Simulation summary

cubic Na2Sn2O3 [I2_13, No. 199], compare: mixture / RPBE against the same mixture / energy in RPBE above the mixture of its competing phases: 62 meV per atom
SrCoSi3 [I4mm], compare: mixture / RPBE against the same mixture / energy in RPBE above the mixture of its competing phases: 70 meV per atom
orthorhombic TaNBr [Pmmn, No. 59], compare: mixture / RPBE against the same mixture / energy in RPBE above the mixture of its competing phases: 56 meV per atom
cubic K2TaSbO6 [Fm-3m, No. 225], compare: mixture / RPBE against the same mixture / energy in RPBE above the mixture of its competing phases: 54 meV per atom
tetragonal Li8Ca3MgF16 [P4/nmm, No. 129], compare: mixture / RPBE against the same mixture / energy in RPBE above the mixture of its competing phases: 21 meV per atom
cubic Lu3In3SiF22 [Fm-3m, No. 225], compare: mixture / RPBE against the same mixture relaxed again / energy in RPBE above the mixture of its competing phases: 5 meV per atom
Sn2AsS [R-3m], compare: mixture / RPBE against the same mixture / energy in RPBE above the mixture of its competing phases: 89 meV per atom
rhombohedral LuCu3(BO3)2 [R-3, No. 148], compare: mixture / RPBE against the same mixture / energy in RPBE above the mixture of its competing phases: 99 meV per atom
NiSi4 [P-3m1], compare: mixture / RPBE against the same mixture / energy in RPBE above the mixture of its competing phases: 105 meV per atom
CaNiH3 [Pm-3m], compare: mixture / RPBE against the same mixture / energy in RPBE above the mixture of its competing phases: -24 meV per atom
rhombohedral BaGe(BO3)2 [R-3, No. 148], compare: mixture / RPBE against the same mixture / energy in RPBE above the mixture of its competing phases: 34 meV per atom
cubic Li2PbBi [Fm-3m, No. 225], compare: mixture / RPBE against the same mixture / energy in RPBE above the mixture of its competing phases: 24 meV per atom